At the hybrid DFT (HSE06) level, an unsaturated Si bond with three Si back-bonds near the SiO₂/Si₀.₇₅Ge₀.₂₅(001) interface, Si₀.₇₅Ge₀.₂₅ being strained to Si (0.8 Å into the Si0.75Ge0.25 from interface 2, total charge 0, reaction: Si-H + H2O → Si-OH + H2) (remark: one path at one site in one model; not checked against measurements) shows an initial-state energy relative to the isolated neutral passivated site and gas-phase H₂O of 0.47 eV, a relative energy of the transition structure (zero: neutral passivated defect alone + gaseous H₂O) of 1.74 eV and a final-state energy EFS measured from the neutral passivated site and gas-phase H₂O at infinite separation of 0.32 eV. At the hybrid DFT (HSE06) level, a Si dangling bond bonded to two C atoms and one N atom near the interface between nitrided SiO₂ and 4H-SiC(112̄0) (0.6 Å into the 4H-SiC from interface 2, total charge 0, reaction: Si-H + H2O → Si-OH + H2) (remark: one path at one site in one model; an end point may not be fully relaxed; not checked against measurements) shows an initial-state energy relative to the isolated neutral passivated site and gas-phase H₂O of 1.39 eV, a relative energy of the transition structure (zero: neutral passivated defect alone + gaseous H₂O) of 1.94 eV and a final-state energy EFS measured from the neutral passivated site and gas-phase H₂O at infinite separation of -0.53 eV. According to RPBE, a Si dangling bond (backed by two N and one O) near the interface of Si2N2O on Si(001) (3.4 Å into the amorphous Si2N2O from interface 2, total charge 0, reaction: Si-H + H2O → Si-OH + H2) (remark: one path at one site in one model; not checked against measurements) has an initial-state energy relative to the isolated neutral passivated site and gas-phase H₂O of 1.09 eV, a relative energy of the transition structure (zero: neutral passivated defect alone + gaseous H₂O) of 2.85 eV and a final-state energy EFS measured from the neutral passivated site and gas-phase H₂O at infinite separation of 0.70 eV. According to DFT (r2SCAN), threefold-coordinated Si with back bonds to one Ge, one O and one Si near the interface of HfO₂/SiO₂ on Si-strained Si₀.₇₅Ge₀.₂₅(001) (0.6 Å into the Si0.75Ge0.25 from interface 1, the upper (001) face of Si0.75Ge0.25 against SiO2, total charge 0, reaction: Si-H + H2O → Si-OH + H2) (remark: one path at one site in one model; not checked against measurements) has an initial-state energy relative to the isolated neutral passivated site and gas-phase H₂O of -1.64 eV and a relative energy of the transition structure (zero: neutral passivated defect alone + gaseous H₂O) of 1.71 eV.